## bare W(110) surface, adsorbed atomic H, coverage 0.88 per nm²
r²SCAN on r²SCAN+rVV10 geometries results
WF after adsorption: 4.88 eV

## low-density amorphous InGaZnO4 (5.24 g/cm³), O atom (neighbours Ga at 1.84 Å (which has 4 O), Zn at 1.91 Å (4 O), Zn at 1.97 Å (5 O), In at 2.63 Å (4 O); H at 2.05 Å; 2.05 Å from the defect) at an O vacancy holding one H (charge -1; as H on metal; the missing O was bonded to 1 In, 2 Ga and 1 Zn; nearest metals Zn at 1.6 Å, In at 2.0 Å, Ga at 2.3 Å, In at 3.2 Å and Ga at 3.4 Å)
LAK on r²SCAN geometries results
remark: such values missed their lab check; a learned potential made the glass; it may ionize in a larger cell; metals trap two of the electrons, and in HSE06 such forms are almost never as stable as charge +1; the sign means little, as η is near 1
¹⁷O quadrupolar coupling constant C_Q: 2.84 MHz
η_Q: 0.95

## atomic H adsorbed on Ru(0001), with a quarter layer of O in hcp hollows (2×2), coverage 0.99 per nm²
vdW-DF2 results
shortest bond from adsorbate H to surface Ru: 1.88 Å

## a-HfO2 (6.7 OH/nm²), reaction OH* + Si(nBu)(OH)3 → C4H11O3Si* + H2O (Si(nBu)(OH)3 = butyltrihydroxysilane), 1.19 nm² cell
ωB97M-V//r²SCAN+rVV10 results
remark: r2SCAN+rVV10 missed its lab check on barriers; a lower path may exist; one patch of a glass that a learned potential made
ΔE‡ (from the adsorbed state): 0.49 eV
transition-state level, with the zero of energy at the separated reactants: -1.47 eV

## (benzene)(1,3-cyclohexadiene)ruthenium adsorbed on 4H-SiC(0001), with one OH on each top Si atom, coverage 1.02 per nm², intact
rev-vdW-DF2//r²SCAN+rVV10 results
remark: not checked against measurements; an idealized termination
adsorption energy, defined as E(adsorbate/surface) − E(surface) − E(free adsorbate): -0.52 eV

## ZrO2 (polar orthorhombic Pca2₁) doped with Al on 6.25% of the cation sublattice and charge-balanced by vacancies on 1.56% of O sites, clamped to the polar phase's (111) plane at +1% biaxial strain, in its own lowest orientation, one quasi-random Zr30Al2O63 cell
HSE06 on r²SCAN+rVV10 geometries results
remark: not checked against measurements
energy above the polar Pca2_1 film: 0.0 meV per formula unit

## a-SiO2 (4.1 OH/nm²), tricarbonyl(trimethylenemethane)ruthenium adsorbed on a full inhibitor layer of HCOOH (bound by HCOOH + OH* → CHO2* + H2O; 4.1 per nm²), less one molecule per cell,, 1.45 nm² cell, gas at 10 Pa
transition-state theory on rev-vdW-DF2//r²SCAN+rVV10 results
remark: not checked against measurements; one patch of a glass that a learned potential made; the slab has a lower form; with estimated vibrations
log10 of the equilibrium fractional coverage of the molecular (non-dissociated) precursor state at 250 °C, ignoring its reactions: -10.0

## OH- and NH-terminated β-Si3N4(0001) (6.0 OH/nm², 6.0 NH/nm²), reaction Ru(tmm)(CO)3 → Ru(tmm)(CO)2* + CO (Ru(tmm)(CO)3 = tricarbonyl(trimethylenemethane)ruthenium) at a full inhibitor layer of bis(dimethylamino)dimethylsilane (bound by SiMe2(NMe2)2 + H* → SiC4H12N* + C2H7N; 2.0 per nm²), less one molecule per cell,, 1.50 nm² cell
r²SCAN+rVV10 results
remark: the reference layer relaxed to a lower form; the slab has a lower form
q_Bader of the reacting O atom at the transition state: -1.47 e
q_Bader of the reacting Ru atom at the transition state: 0.89 e
q_Bader of the reacting C atom at the transition state: 1.13 e

## single adsorbed Rh atom on Rh(111) surface-alloyed with Ti to 25% of the top layer
RPBE results
remark: the same calculation in r2SCAN+rVV10 missed its lab check on metal adatoms; the added element's arrangement is assumed
E_b of the adatom relative to the free atom (negative = bound): -4.312 eV

## amorphous mixed oxide of indium, gallium and zinc in the atomic proportions 3:1:2, O atom (bonded to 2 In and 1 Zn at 1.93 to 2.26 Å), defect-free, quenched sample 5
LAK on r²SCAN geometries results
remark: such values missed their lab check; a learned potential made the glass; the sign means little, as η is near 1
¹⁷O quadrupolar coupling constant C_Q: -2.93 MHz

## CH3CH(CH3)NC(CH3)NC(CH3)CH3(a) → CH3CH(CH3)NC(CH3)NC(CH2)CH3(a) + H(a) on CoSi(100)-Co/Si
r²SCAN+rVV10//rev-vdW-DF2 results
remark: not checked against measurements; the slab's lower magnetic state isn't used
ΔE_rxn (species adsorbed separately): -0.38 eV

## HCl adsorbed on AlN(10-10), with one F on each top Al and one H on each top N, coverage 1.08 per nm², intact
RPBE-D3//r²SCAN+rVV10 results
remark: not checked against measurements
adsorption energy, defined as E(adsorbate/surface) − E(surface) − E(free adsorbate): -0.39 eV

## gas-phase elimination of an atomic bromine anion from SiF2ClBr⁻ to leave SiF2Cl
ωB97M-V//ωB97X-D3(BJ) results
remark: not checked against measurements
dissociation energy at 0 K: 1.59 eV

## B1-phase Al0.75Sc0.25N with B occupying 2.08% of cation sites, stress-free, one quasi-random Al35Sc12BN48 cell
r²SCAN+rVV10 results
remark: not checked against measurements
lattice constant a: 4.173 Å

## lone yttrium atom on a free-standing one-layer 1T-SnS2 membrane with two S vacancies, one in each face and as near each other as possible
RPBE on r²SCAN+rVV10 geometries results
remark: the same calculation in r2SCAN+rVV10 missed its lab check
binding energy at the global-minimum site with respect to the free atom, positive if bound: 7.08 eV
transition-state energy for penetration relative to the free atom: -4.72 eV
most favorable site energy, adatom on the perfect sheet as reference: -1.85 eV
transition-state energy for passing through the sheet, relative to an adatom on the pristine sheet: 0.51 eV

## Si(100) 2×1 with both atoms of every dimer bearing one H, etch step H(g) → H (on the site's own Si), with the surface's Ge-Si parted (the first reaction of H• near the Si-Si back bond of (*Ge)(*Si)(*SiH)SiH; Ge in place of one of the site's Si neighbours), 1.18 nm² cell
rev-vdW-DF2//r²SCAN+rVV10 results
remark: not checked against measurements
ΔE from the separated reactants to the product: -1.24 eV

## reaction Mo(CH2CHCH2)Cp(CO)* → MoCp(CO)* + CH2CHCH2* on Mo(111)
optB88-vdW//rev-vdW-DF2 results
remark: the same calculation in rev-vdW-DF2 missed its lab check; further bonds break past the saddle
energy barrier for the surface reaction from the adsorbed initial state: 0.39 eV

## hydroxylated ZrO2(-111) in the monoclinic phase, with 4.5 bridging OH/nm², bis(tert-butylimido)bis(dimethylamido)molybdenum adsorbed, 1.33 nm² cell, gas at 10 Pa
transition-state theory on r²SCAN+rVV10 results
remark: not checked against measurements; includes a rearrangement of the surface
log10 of the equilibrium fractional coverage of the molecular (non-dissociated) precursor state at 250 °C, ignoring its reactions: -0.5

## amorphous In-Zn-O with In:Zn = 1:2, Zn atom (bonded to 4 O; 2.54 Å from the defect) at an O vacancy (charge 0; the missing O was bonded to 2 In and 3 Zn; nearest metals Zn at 2.0 Å, In at 2.0 Å, Zn at 2.1 Å, In at 2.2 Å and Zn at 2.5 Å)
LAK on r²SCAN geometries results
remark: such values missed their lab check; a learned potential made the glass; it may ionize in a larger cell
C_Q (e²qQ/h) of ⁶⁷Zn: 14.5 MHz

## the reaction COOH* → COH* + O* on Cu(111)
RPBE//rev-vdW-DF2 results
remark: probably too high; only an estimate, as no saddle converged
energy barrier for the surface reaction from the adsorbed initial state: 2.40 eV

## a-Al2O3 (7.2 OH/nm²), MoOCl4 adsorbed on a full inhibitor layer of acetic acid (bound by AcOH + OH* → C2H3O2* + H2O; 5.4 per nm²), less one molecule per cell,, 1.11 nm² cell
rev-vdW-DF2//r²SCAN+rVV10 results
remark: not checked against measurements; includes a rearrangement of the surface; one patch of a glass that a learned potential made; the reference layer relaxed to a lower form; the slab has a lower form
adsorption energy for molecular (undissociated) adsorption, negative if favourable: -0.66 eV

## surface reaction TiCl4* + AlH2* → AlH2Cl* + TiCl3* on the Al-terminated γ-TiAl(110) surface
RPBE//rev-vdW-DF2 results
remark: this method puts whole depositions too far uphill; a bond is so stretched that an adsorbate may be little more than its pieces; may include the slab's own magnetism
ΔE_rxn (species adsorbed separately): -0.13 eV

## M-phase (P21/c) Hf0.5Zr0.5O2 (110) film with 3 layers of metal ions and vacuum on both sides, Hf and Zr in alternate planes, bare
r²SCAN+rVV10 results
remark: not checked against measurements; it may have no barrier to the lower form; only metastable
average bond length d_avg in cation layer 1 counted from the side where the vacuum level is higher: 2.071 Å
average bond length d_avg in cation layer 2 counted from the side where the vacuum level is higher: 2.140 Å
average bond length d_avg in cation layer 3 counted from the side where the vacuum level is higher: 2.049 Å

## the reaction MoNCl4* → MoNCl3* + Cl* on Mo/N-terminated β-Mo2N(001)
harmonic transition-state theory on optB88-vdW//rev-vdW-DF2 results
remark: the same calculation in rev-vdW-DF2 missed its lab check on barriers
log10 of the forward rate constant in s⁻¹ at 200 °C: 5.2
log10 of the forward rate constant in s⁻¹ at 300 °C: 6.4
log10 of the forward rate constant in s⁻¹ at 400 °C: 7.3
log10 of the reverse reaction rate per site in s⁻¹ at unit coverages and 300 °C: -2.9

## single NO molecule on a free-standing nanoporous h-BN monolayer (one N and its three nearest neighbours removed, 6 pore-edge atoms substituted by O), in its physisorption well on the way in
r²SCAN+rVV10 results
center-of-mass height h_COM measured from the sheet midplane: 2.24 Å
COM-to-defect-center distance projected onto the sheet plane: 0.19 Å
angle between the line from the molecule's N to its O and the normal that points away from the sheet: 99 degrees
net Bader charge on the molecule: -0.01 e
shortest N(molecule)–O(sheet) distance: 2.97 Å
shortest distance from the molecule's O to the sheet's O: 3.14 Å

## T-phase (P4mm) PbTiO3 (001) layer between two grounded Pt (001) contacts, 17 cation planes thick, ending in PbO, fcc Pt strained to fit the film, abrupt single-domain model, with La in place of all the outermost cations at its top interface
r²SCAN+rVV10 results
remark: not checked against measurements
net energy change on reversing the polarization from down to up: 0.79 J/m^2

## clean TiN (100) facet, bis(ethylcyclopentadienyl)ruthenium adsorbed on a full inhibitor layer of CF3COOH (bound by CF3COOH → C2O2F3* + ½ H2; 5.6 per nm²), 1.78 nm² cell, gas at 10 Pa
transition-state theory on rev-vdW-DF2//r²SCAN+rVV10 results
remark: not checked against measurements; with estimated vibrations
log10 of the equilibrium fractional coverage of the molecular (non-dissociated) precursor state at 250 °C, ignoring its reactions: -8.5